With transition-state theory on RPBE//r2SCAN+rVV10, we obtain for the etch step (*C)SiH3 + *Si-H → *C-*Si + SiH4(g), where the two that stay were already bonded before the step (SiH4 leaving, with a neighbour's H; once the site has reacted with 2 H2) on 4H-SiC(0001), with one H on each top Si atom (0.98 nm² cell) (remark: r2SCAN+rVV10 missed its lab check on barriers; on the hexagonally stacked one of this polytype's two terraces) a lg(k/s⁻¹) for surmounting the energy barrier at 25 °C of -1.9, a lg(k/s⁻¹) for surmounting the energy barrier at 250 °C of 4.8 and a lg(k/s⁻¹) for surmounting the energy barrier at 600 °C of 8.3.
With rev-vdW-DF2 with spin-orbit coupling, we obtain for a bilayer of GaSe-type Ga2SSe (S-Ga-Ga-Se from the bottom) on PtSe2 in AbC AbbA stacking (sites lettered from the bottom, anions in capitals, strained to a common lattice) (remark: not checked against measurements) a VBM energy at 0.24 of the way from Γ to K, with the vacuum level above the slab set to zero of -5.205 eV, a layer-resolved VBM weight (layer 1, numbered bottom to top) of 80 %, a layer-resolved VBM weight (layer 2, numbered bottom to top) of 20 %, an E_CBM − E_vac(top) at 0.48 of the way from Γ to M of -4.118 eV, a wavefunction weight on layer 1 from the bottom at the conduction band edge E_c of 94 % and a wavefunction weight on layer 2 from the bottom at the conduction band edge E_c of 6 %.
With HSE06, we obtain for a Pt substitutional (Pt_Ge) in diamond-cubic Ge (Fd3̄m, #227) (at the measured lattice, charge +1, spin 1/2, about C3v symmetry, nucleus: Ge with 4 Ge at 2.45 Å, 6.14 Å from the atom with the most spin, mean of 3 alike) (remark: sensitive to the k-mesh; rough, as it's sensitive to the k-mesh; the isotropic part lacks core polarization) a ⁷³Ge isotropic HF parameter a of -15.5 MHz and a uniaxial part (A∥ − A_iso)/2 of the Ge-73 hyperfine tensor of -1.34 MHz.
Calculations on Ca on Ga's site next to Hf on Ga's site in β-Ga2O3 (C2/m) (charge +1, spin 1/2, on the Ga site with 6 O at a mean 2.00 Å and the Ga site with 6 O at a mean 2.00 Å, about C1 symmetry, nucleus: O with 2 Ga at 1.91 to 2.07 Å and 1 Ca at 2.29 Å, with the most spin) with r2SCAN on HSE06 geometries yield a ¹⁷O quadrupolar coupling constant C_Q of -11.3 MHz and a N↑ − N↓ in the atom's Voronoi cell of 0.707 electrons.
With ωB97M-V/SMD//B3LYP-D4, we obtain for Si(SiH₃)₃-Br + HF₂⁻ (Si-Br cleavage in water, cluster model of halogen-etched Si) (6 further explicit waters, etchant at 1 mol/L, associative path) (remark: this method missed its lab check; no saddle was found, so a constrained structure stands in for it) a ΔG_TS2 relative to the free reactants (Si-Br breaking, T = 25 °C) of -13.0 kJ/mol.
Calculations on the step SiHI₂* → SiHI* + I* on Si-precovered CsCl-type RuSi(110) (Ru/Si termination, 14.4 Si nm⁻²) (0.97 nm² cell) with harmonic transition-state theory on rev-vdW-DF2 (remark: this method missed its lab check on clean surfaces' barriers; the surface itself rearranges) yield a base-10 logarithm of the per-site reverse rate constant in s⁻¹ at 300 °C and unit coverages of 8.2.
Calculations on the band of the bend of CH bonded to two C and two Mo (mixed with the bend of CH bonded to two C and Mo; skeletal bend at CH bonded to two C and two Mo; the highest in wavenumber of 3 such; one mode per cell) at the reacting site after the step aniline → NHPh* + H* (aniline dissociates at a bond to H) on clean Mo(110) surface (1.1 nm² cell) with rev-vdW-DF2 (remark: not checked against measurements; the product may have lower forms) yield an integrated IR absorption intensity per cell, polarised along the surface normal of 0.6 km/mol.
With LAK on r2SCAN geometries, we obtain for rutile GeO₂ (P42/mnm) doped with H on 2.08% of the O sites (1.5×10²¹ cm⁻³) (periodic array of neutral dopants, at the undoped r2SCAN lattice, no spin-orbit coupling) (remark: not checked against measurements) a change in VBM energy due to doping, with the host atom cores as reference of -0.067 eV, a Bloch spectral weight of the VB edge of 95 %, a H character at the top of the valence band of 0.0 %, a CBM shift upon doping, with host-core alignment of 0.205 eV, a spectral weight P_Km(k) of the conduction band edge state of 95 % and a fraction of the conduction band edge state on hydrogen of 1.4 %.
With ωB97X-D3(BJ), we obtain for the transition state of the gas-phase abstraction Ru(cymene)(chd) + CH3 → Ru(cyclo[CH2CHCHCHCHCH])(cymene) + CH4 (doublet path; chd: 1,3-cyclohexadiene, cymene: p-cymene) an interatomic distance R(C-H) of the cleaving bond of 1.27 Å, a MBO of the breaking C–H bond of 0.56, a length of the forming C–H bond of 1.43 Å and a Mayer bond order (MBO) of the C–H bond being formed of 0.48.
Calculations on the reaction Sn* + F* + SiI4(g) → SnI* + SiFI3(g) at a top Sn atom (originally bonded to 5 O and 1 F) on fluorinated rutile SnO₂(110) (9.3 F/nm²) (1.29 nm² cell) with rev-vdW-DF2//r2SCAN+rVV10 (remark: not checked against measurements; sensitive to the slab's thickness) yield a reaction energy of the ligand's uptake of -1.01 eV.
With r2SCAN+rVV10, we obtain for Al-doped m-ZrO₂ (P21/c), 12.5 cat% Al, with 3.12% compensating O vacancies (clamped to the polar phase's (111) plane at +2% biaxial strain, in its own lowest orientation, one quasi-random Zr28Al4O62 cell) (remark: not checked against measurements) a calculated band-gap energy (counting any defect levels) of 3.97 eV.
With HSE06 on r2SCAN geometries, we obtain for 3C-SiC (F-43m) containing 1.5×10²¹ cm⁻³ of substitutional Zn_C (3.12% of the C sublattice) (periodic array of neutral dopants, at the undoped r2SCAN lattice, no spin-orbit coupling) (remark: not checked against measurements; the valence band edge is ill-defined) a mean energy of the minority-spin Zn p level in the conduction band (above the valence band edge) of 2.40 eV, a bottom of the minority-spin Zn p level in the conduction band (above the valence band edge) of 2.40 eV, a top of the minority-spin Zn p level in the conduction band (above the valence band edge) of 2.40 eV, a filling of the minority-spin Zn p level in the conduction band of 0.0 % and a share on Zn of the minority-spin Zn p level in the conduction band of 27 %.
Calculations on extra O atom at an interstitial site near the amorphous HfO₂/amorphous InGa₃Zn₂O₈ interface (0.7 Å into the amorphous HfO2 from interface 1, bonded to 2 O at charge +2, bonded to 2 Hf + 2 Zn at charge -2) with TASK (remark: one site in one model; a metastable level in HSE06; includes a wider rearrangement of the stack; not converged with the cell's size; the same calculation in HSE06 missed its lab check) yield an E(0/-1) − E_V, with E_V of amorphous InGa₃Zn₂O₈ of 1.25 eV.
Calculations on an interstitial H atom near the interface of a GeO₂ layer on Ge(110) (2.4 Å into the Ge from interface 2, bonded to 2 Ge at charge +1, bonded to 1 Ge at charge -1, Fermi level at the VBM of Ge, against H2 molecules) with HSE06 (remark: one site in one model; not checked against measurements) yield a defect formation energy in charge state +1 of 1.03 eV, a defect formation energy in charge state 0 of 1.78 eV and a defect formation energy in charge state -1 of 1.90 eV.
Calculations on the elementary step CH₃CH₂CH₂CH₃* → CH₃CH₂CH₂CH₂* + H* on the Al/Cu-terminated θ-CuAl₂(101) surface with RPBE//rev-vdW-DF2 yield an E_TS relative to the gas-phase reactant of 2.08 eV.
Calculations on C on Si's site with added H near the interface of nitrided SiO2 on 4H-SiC(11-20) (6.8 Å into the 4H-SiC from interface 1) with r2SCAN (remark: one site in one model; not checked against measurements) yield a BE w.r.t. free H atom (positive = bound, E_F at 4H-SiC CB edge) of 2.05 eV.